Computed values

CCSD(T)//ωB97X-D3(BJ) run on electron-impact dissociative attachment of PI2 gas forming PI and I⁻ (remark: not checked against measurements) finished: thermodynamic threshold (T = 0 K) = -1.03 eV
r2SCAN+rVV10 run on short-circuited Cu(001)/Hf0.5Zr0.5O2(001)/Cu(001) capacitor with the film in the ferroelectric Pca2_1 phase, 8 cation planes thick, ordered alloy, fcc Cu strained to fit the film, abrupt single-domain model, polarization counted from cubic fluorite, planes counted from the interface that the polarization points away from (remark: not checked against measurements) finished: LDOS at EF (cation plane 1) = 0.054 per eV per cation, LDOS at EF (cation plane 2) = 0.0036 per eV per cation, LDOS at EF (cation plane 3) = 0.00024 per eV per cation, LDOS at EF (cation plane 4) = 2.8e-05 per eV per cation, LDOS at EF (cation plane 5) = 5.4e-05 per eV per cation, LDOS at EF (cation plane 6) = 0.00079 per eV per cation
PBE0-D3(BJ)//ωB97X-D3(BJ) run on bimolecular oxidative-addition reaction between W(CO)5(g) and HCl(g) producing WHCl(CO)5(g) (remark: the same calculation in ωB97M-V missed its lab check on transition metals' reaction enthalpies) finished: ΔH of reaction at 298 K = -94.0 kJ mol⁻¹
TASK run on missing O atom near the interface of amorphous HfO2 with amorphous InGa3Zn2O8, 1.0 Å into the amorphous HfO2 from interface 1, at a site bonded to 3 Hf (remark: one site in one model; one charge is only metastable; includes a wider rearrangement of the stack; a lower structure may be missing; the same calculation in HSE06 missed its lab check) finished: defect level (+2/+1) above EV of a-InGa3Zn2O8 = 3.86 eV, defect level (+2/0) above EV of a-InGa3Zn2O8 = 3.67 eV